[PET-OMAD-S+D3(BJ) (machine-learned potential)] wurtzite copper monochloride (P6₃mc, hexagonal), +0.8% strain applied along the [11̄00] axis: strain energy per atom = 0.043 meV per atom, uniaxial stress (tension positive) = 0.107 GPa
[PET-OMat-S (machine-learned potential)] FeBi₂ScO₆ (R3, rhombohedral), -0.5% biaxial strain parallel to (0001): strain energy per atom = 0.555 meV per atom, average in-plane stress (σxx + σyy)/2 (tensile > 0) = -1.363 GPa
[r2SCAN meta-GGA] SnGe3Se4 (C2/m), -0.5% biaxial strain in the (001) plane: strain energy per atom = 0.523 meV per atom, average in-plane stress (σxx + σyy)/2 (tensile > 0) = -0.624 GPa
[PET-OMat-S (machine-learned potential)] plumbous oxide (PbO), ultrathin sheet, both in-plane lattice constants changed by +0.5%: strain energy per atom = 0.231 meV per atom, mean in-plane stress (σxx + σyy)/2 (negative in compression) = 0.206 N/m
[BLYP] willemite-II trisilicon tetranitride, (111) biaxial strain, ε∥ = +3%, ε⊥ = 0: strain energy per atom = 31.66 meV per atom, average in-plane stress (σxx + σyy)/2 (tensile > 0) = 15.63 GPa
[PET-OMat-S+D3(BJ) (machine-learned potential)] YTaO4 (P21), -1% biaxial strain in the (001) plane: strain energy per atom = 2.611 meV per atom, average in-plane stress (σxx + σyy)/2 (tensile > 0) = -3.575 GPa
[SevenNet-l3i5 (machine-learned potential)] SnZrBa₂O₆ (Fm3̄m, cubic), +3.6% shear deformation between [001] and [110]: strain energy per atom = 5.137 meV per atom, tangential stress = 3.052 GPa
[MACE-MPA-0 (machine-learned potential)] NiPtFeMn (Pmm2, orthorhombic), -1% biaxial strain parallel to (001): strain energy per atom = 2.960 meV per atom, average in-plane stress (σxx + σyy)/2 (tensile > 0) = -3.605 GPa